Simulation summary

We ran DFT-r2SCAN on CoNi9 (P2_1) and found that its atomic volume is 11 Å³/atom.

When MgScGaTiO6 (P2/m) is calculated with DFT-r2SCAN, the atomic volume is 11 Å³/atom.

When Bi6O8S (R-3) is calculated with DFT-r2SCAN, the theoretical density is 8.37 g/cm3, the decomposition energy ΔEd (compound minus competing phases) is 26 meV atom⁻¹ and the cohesive energy (E_coh) is 3.80 eV/atom.

When AgIn2O4 (Fd-3m) is calculated with DFT-r2SCAN, the theoretical density is 6.81 g/cm3, the decomposition energy ΔEd (compound minus competing phases) is 151 meV atom⁻¹ and the DOS(EF) is 0.58 per eV per atom.

We ran DFT-HSE06 on ordered K0.75Li0.25Si (P2_13) and found that its calculated Eg (direct) is 2.26 eV and its theoretical density is 1.66 g/cm3.

When MnIrB (Cmcm) is calculated with DFT-r2SCAN, the calculated band gap Eg is 0.0 eV.

When InBrCl2 (Fddd) is calculated with r2SCAN+rVV10, the net magnetic moment μ is 0.0 Bohr magnetons per atom.

When the (100) surface of rock-salt TiN (Fm-3m) is calculated with r2SCAN+rVV10, the γ_surf is 1.8 J m-2.

We ran DFT-r2SCAN on Mg5Ga6SnSe9S6 (P31m) and found that its ε_elec from r2SCAN is 7.06.

When Rh7AsP3 (I4/mmm) is calculated with DFT-PBEsol, the net magnetic moment μ is 0.0 Bohr magnetons per atom.

When InZr2AsS2 (P-3m1) is calculated with DFT-r2SCAN, the atomic volume is 23 Å³/atom.

When Li2PaBr6 (Pnnm) is calculated with r2SCAN+rVV10, the atomic volume is 28 Å³/atom.